Simulation summary

At the HSE06 level, Rh on Ga's site in β-Ga2O3 (C2/m) (charge +1, spin 1/2, on the Ga site with 6 O at a mean 2.00 Å, about Cs symmetry, nucleus: Ga with 4 O at 1.82 to 1.90 Å, 3.34 Å from the atom with the most spin) shows a ⁶⁹Ga quadrupole coupling constant of 21.1 MHz, an asymmetry of the EFG tensor of 0.17, a spin density integrated over the atom's Voronoi cell of 0.004 electrons, a s-projected spin magnetization within the atom's PAW sphere of 0.001 electrons, a p-orbital spin population in the atom's PAW sphere of 0.003 electrons and a d-projected spin magnetization within the atom's PAW sphere of 0.001 electrons.
According to HSE06, Mn on Ga's site next to Zn on Ga's site in wurtzite GaN (P63mc) (charge 0, spin 3/2, about Cs symmetry, nucleus: Ga with 4 N at 1.91 to 2.00 Å, 3.2 Å from the atom with the most spin, mean of 2 alike) has a ⁶⁹Ga quadrupole coupling constant of 17.0 MHz, an asymmetry of the EFG tensor of 0.79, a spin density integrated over the atom's Voronoi cell of 0.010 electrons, a s-projected spin magnetization within the atom's PAW sphere of 0.004 electrons and a p-orbital spin population in the atom's PAW sphere of 0.007 electrons.